Hf2Cr3Si in P63/mmc by r²SCAN => formation energy per atom -0.2 eV/atom
CuPt-ordered GaAlAs2 in R3m by r²SCAN+rVV10 => modulus of rigidity (G) 46 GPa, Young modulus 115 GPa
CaMg2As2 in P-3m1 by r²SCAN => crystallographic density Dx 3.40 g/cm^3, E_compound − E_competing phases -107 meV per atom, cohesive energy per atom 3.39 eV/atom [experimental value: density = 3.4 g/cm³ (Al2CaSi2 type, X-ray density)]
MgMoF6 in R-3 by r²SCAN (remark: the magnetic order is undecided) => magnetic moment per atom 0.2 μ_B/atom
ZnCrO4 in Cmcm by DD-RSH-CAM with spin-orbit coupling => theoretical bandgap 4.8 eV
ZnAl2O4 in R-3, (21-31) surface by r²SCAN => surface formation energy 1.7 J/m²
15R-ZnS by HSE06 => theoretical smallest direct band-gap energy Eg,dir 3.43 eV [experimental value: ZnS (cubic, F-43m): band gap = 3.8 eV (single crystal)]
Sc2BiTe in R-3m by r²SCAN => theoretical bandgap 0.0 eV
BiCrTeO6 in P-31c by r²SCAN => formation energy per atom -1.6 eV/atom
TiSn4O10 in P-1 by r²SCAN+rVV10 => crystallographic density Dx 6.47 g/cm^3, E_compound − E_competing phases 20 meV per atom, cohesive energy per atom 5.37 eV/atom
La2ZrO5 in Pnma by r²SCAN => K0 120 GPa
L11 NiCu, gap: HSE06, wavelength: 248, period: 100, width: 30, height: 150 by Meep, on PBEsol => WGP ER (λ = 248 nm) 22.8 dB, wire-grid polarizer transmittance at 248 nm 45 %